Computed values

At the PBE level, Cs2AgAuI3Cl3 in Fmm2 (remark: doubtful) shows a hole effective mass (harmonic mean over directions) of 1.159 m_e.
At the GLLB-SC level, B6P4SbAs in C222 shows a hole effective mass (harmonic mean over directions) of 0.273 m_e.
According to rev-vdW-DF2, ScGe2SbSe5 in P3m1 (remark: doubtful) has a hole effective mass (harmonic mean over directions) of 0.926 m_e.
According to RPBE, MgGeO3 in C2/m has a hole effective mass (harmonic mean over directions) of 3.247 m_e.
At the r2SCAN+D3(BJ) level, ordered WS1.5Te0.5 in Pmc21 shows a hole effective mass (harmonic mean over directions) of 0.830 m_e.
According to r2SCAN+D3(BJ), a two-dimensional crystal of Hf2ZrS2Se4 in Cm (2L) has a hole effective mass (harmonic mean over directions) of 0.226 m_e.
According to WC, ScInSi2O7 in C2 has a hole effective mass (harmonic mean over directions) of 2.304 m_e.
At the PBEsol level, lithium niobate in C2/m shows a hole effective mass (harmonic mean over directions) of 1.481 m_e.